B3LYP-D4/C-PCM predicts that Si–N bond scission by N(CH3)4⁺/OH⁻ in water for the Si(OH)3-NH2 cluster model of silicon nitride (3 further explicit waters, etchant at 1 mol/L, its parts already together, associative path) (remark: this method missed its lab check; ωB97M-V's Si-N barriers are far below those from measured etch rates) has a Gibbs free energy increase at 25 °C between the two points that define the ωB97M-V barrier of 67.7 kJ mol⁻¹.
B3LYP-D4/C-PCM predicts that the first transition state in the aqueous cleavage of the Si-O bond of SiF2-O in the ring SiF2O(SiH2O)2 (a cluster model of strained SiO2) by F⁻ (3 further explicit waters, etchant at 1 mol/L, associative path; at this point: Si-F forms) has a Si-O bond distance (bond to the leaving group) of 1.624 angstrom, an absolute value of the imaginary frequency of 112 cm-1, a silicon–fluorine separation along the forming bond of 2.321 angstrom and an attack angle relative to the bond to the leaving group of 80 °.
PBEsol on HSE06 geometries gives interstitial As in zinc-blende GaAs (F-43m) (charge 0, spin 1/2, about Cs symmetry, nucleus: As with 4 Ga at 2.42 to 2.46 Å, 4.03 Å from the atom with the most spin, mean of 2 alike) a quadrupole coupling constant e²qQ/h of ⁷⁵As of -12.9 MHz and a net spin within the atom's Voronoi cell of 0.011 electrons.
detailed balance with unit sticking on RPBE//rev-vdW-DF2 predicts that Al(EtCp)I2 adsorbed on Al/Ir-terminated IrAl(110) (remark: the same calculation in rev-vdW-DF2 missed its lab check on binding energies) has a log10 of the thermal desorption rate constant k_des in s⁻¹ at 200 °C of 3.8, a log10 of the thermal desorption rate constant k_des in s⁻¹ at 300 °C of 6.5 and a log10 of the thermal desorption rate constant k_des in s⁻¹ at 400 °C of 8.4.
r²SCAN ΔSCF predicts that a W vacancy defect (VW) in 2H-WSe2 (2H polytype, at the measured lattice, charge 0, atom: W with 6 Se at 2.44 to 2.56 Å, 3.3 Å from the defect) (remark: such values missed their lab check, which had only other elements; the ground state's spin is unsure) has a W 4f initial-state CLS vs. defect-free bulk of 0.22 eV.
transition-state theory with Eckart tunneling on CCSD(T)//ωB97X-D3(BJ) gives the bimolecular oxidative-addition reaction between RhCl(PF3)(g) and NH3(g) producing RhH(NH2)Cl(PF3)(g) (remark: the same calculation in ωB97M-V missed its lab check on rates; needs a change of spin, so may be far slower; may be far slower at low pressure; its basis overbinds saddles with such heavy atoms, so the barrier is probably too low) a log10 of the high-pressure rate constant k_∞ (cm³ molecule⁻¹ s⁻¹) on the singlet potential energy surface at T = 100 °C of -11.4, a log10 of the high-pressure rate constant k_∞ (cm³ molecule⁻¹ s⁻¹) on the singlet potential energy surface at T = 200 °C of -11.9, a log10 of the high-pressure rate constant k_∞ (cm³ molecule⁻¹ s⁻¹) on the singlet potential energy surface at T = 300 °C of -12.1 and a log10 of the high-pressure rate constant k_∞ (cm³ molecule⁻¹ s⁻¹) on the singlet potential energy surface at T = 400 °C of -12.3.
r²SCAN-D4//ωB97X-D3(BJ) predicts that the N-loss channel forming CH⁻ in DEA to gaseous HCN (parent molecule: hydrogen cyanide) (remark: not checked against measurements) has a thermochemical onset at 0 K of 8.01 eV.
optB88-vdW//r²SCAN+rVV10 predicts that H2O adsorbed on a full inhibitor layer of butylphosphonic acid (bound by BuPO3H2 + OH* → PC4H10O3* + H2O; 3.4 per nm²) on amorphous SiO2 with 4.1 OH per nm² (1.45 nm² cell) (remark: r2SCAN+rVV10 missed its lab check on layers' densities and losses; one patch of a glass that a learned potential made; the slab has a lower form) has a molecular adsorption energy (negative if bound) of -0.92 eV.
r²SCAN+rVV10 predicts that t-PbTiO3(001) (space group P4mm) between Rh-terminated RhAl(001) electrodes in short circuit (17 cation planes thick, ending in TiO2, CsCl-type RhAl strained to fit the film, abrupt single-domain model) (remark: not checked against measurements; the electrode is strained by up to 7.8%) has an out-of-plane strain at the film centre with respect to bulk constrained to the same in-plane lattice of -2.0 %.
DFT (PBEsol) predicts that Ag migration by the vacancy mechanism in MnP-type NiSi (Pnma) (path: the lowest for long-range travel, on Ni's site, paired with a vacancy of Ni) (remark: not checked against measurements) has a migration barrier E_m of 2.62 eV.
rev-vdW-DF2 predicts that CH2CCHC(CH2)O adsorbed on Mo(110) has a sum of net atomic Bader charges over the adsorbate of -1.85 e, a work function change upon adsorption at one adsorbate per 1.12 nm² of -0.48 eV and a highest-frequency harmonic mode of the adsorbate of 3109 cm-1.
r²SCAN+rVV10 predicts that the reaction Y* + 3 F* + 2 HCl(g) → Y vacancy + YFCl2(g) + 2 HF(g) at a top Y atom (originally bonded to 8 F) on (010) YF3 surface (1.66 nm² cell) (remark: this method missed its lab check on which materials etch) has an overall reaction energy, normalised to the number of atoms removed of 6.61 eV.
transition-state theory on optB88-vdW//r²SCAN+rVV10 predicts that the reaction Mo(NMe2)4 → C8H23MoN4* + H* (by C-H scission, on the surface's metal atoms; Mo(NMe2)4 = tetrakis(dimethylamido)molybdenum) on bare TiN(100) (1.16 nm² cell, gas at 10 Pa) (remark: r2SCAN+rVV10 missed its lab check on sticking probabilities; assumes that the H is carried off; crowded by its periodic images; other bonds change too; the path was followed in a higher electronic state) has a log10(net TOF / s⁻¹) at 150 °C, without competing reactions of 4.2, a log10(net TOF / s⁻¹) at 250 °C, without competing reactions of 4.1, a log10(net TOF / s⁻¹) at 350 °C, without competing reactions of 4.1 and a log10(net TOF / s⁻¹) at 450 °C, without competing reactions of 4.1.
ωB97X-D3(BJ) gives gaseous TeO2Cl2 (name: dichlorodioxotellurium) a Hirshfeld charge on Te of 0.80 e, a Hirshfeld partial charge on each oxygen atom of -0.36 e and a Hirshfeld partial charge on each chlorine atom of -0.04 e.
hybrid DFT (HSE06) gives H at an interstitial site (H_i) in bixbyite Y2O3 a nearest-neighbour H–O distance, charge state +1 of 0.99 angstrom.
rev-vdW-DF2 predicts that an ordered monolayer of the carboxylic acid C19H38O2 (R-COOH → RCOO* + ½ H2, R = octadecyl) on W(110) (clean surface) (4.04 molecules per nm², 2 per cell) (remark: this kind of calculation missed its lab check; such tilts were far too large) has an avg. tail tilt vs. surface normal of 47.5 °.
r²SCAN+rVV10//rev-vdW-DF2 gives the reaction 3 Mo(PF3)6(g) + 2 SiHCl3(g) → Mo3Si(s) + SiCl4(g) + 18 PF3(g) + 2 HCl(g) (remark: this method missed its lab check, putting depositions too far uphill) an electronic energy change of the reaction, ΔE of 13.31 eV, a reaction free energy ΔG(T = 200 °C, p_i = 1 bar for each gas) of -0.40 eV, a reaction free energy ΔG(T = 300 °C, p_i = 1 bar for each gas) of -2.98 eV and a reaction free energy ΔG(T = 400 °C, p_i = 1 bar for each gas) of -5.51 eV.
r²SCAN+rVV10 gives the band of the symmetric Ge-Si stretch of Si bonded to two Cl and two Ge (mixed with the symmetric Si-Cl stretch of Cl bonded to Si; motion of the slab's own bonds; one mode per cell) at the reacting site after the step SiCl2(g) → SiCl2* (at the two atoms of one dimer (bare Ge and bare Ge)) on otherwise H-terminated Si(001)-2×1 (2.4 nm² cell) (remark: the product may have lower forms) an average bond length for the stretching mode of 2.337 angstrom and a longitudinal Cartesian force constant between the bonded atoms of 9.2 eV/Å².
LAK on r²SCAN geometries gives an O atom (bonded to 1 In and 2 Ga at 1.82 to 2.18 Å) in amorphous multicomponent oxide with In, Ga and Zn cations in a mole ratio of 2:3:1 (defect-free, quenched sample 1) (remark: such values missed their lab check; a learned potential made the glass) a ¹⁷O QCC (C_Q) of 4.34 MHz.
rev-vdW-DF2 predicts that I substituting for one Al atom at a depth of 5.5 Å in Al-terminated γ-TiAl(110) (indices of the four-atom cell) has a height of I relative to the top atomic plane of the clean surface of -5.47 angstrom, an I displacement from the ideal lattice site of 0.07 angstrom, a shortest I–Ti distance of 2.86 angstrom, a shortest I–Al distance of 2.88 angstrom, a q_Bader(I) of -1.25 e and a Δr_max (host atoms) of 0.23 angstrom.
optB88-vdW//rev-vdW-DF2 predicts that the reaction AlF2* → AlF* + F* on Al-terminated Al3Ta(110) (remark: the same calculation in rev-vdW-DF2 missed its lab check; the top lies below the separated reactants or products) has a forward barrier E_a,fwd, referenced to the adsorbed reactant of 0.68 eV.
r²SCAN-D4//ωB97X-D3(BJ) predicts that gaseous SiMe3(nBu) (name: butyltrimethylsilane) (remark: not checked against measurements) has a first vertical ionization energy of 9.20 eV and an ionization energy (adiabatic) of 8.39 eV.
PBEsol ΔSCF on r²SCAN+rVV10 geometries gives a C atom (bonded to O, and to O and Ga of the surface) of intact adsorbed CO on amorphous InGaZnO4 with 6.9 OH groups/nm² (coverage 0.86 per nm²) (remark: its lab check passed, but had no case like this; one small patch, and a learned potential made the glass; the surface is metastable, as it has a lower form; at best metastable, as a reacted form is lower; a bond of the surface opens; less sure, as electrons probably drifted into a level that the hole pulls down) a binding energy E_b of the carbon 1s level with respect to the vacuum level of the surface without adsorbates (calibrated to one measured line) of 292.25 eV.
DFT (PBEsol) predicts that ordered In-for-Ga substitution (1 per 6 Ga sites) in GaN (P63mc) (wurtzite structure, neutral Ga5InN6 cell of symmetry P31m) has an average cell edge a reduced to the host unit cell of 3.244 angstrom and an average c-axis length normalized to the host unit cell of 5.269 angstrom.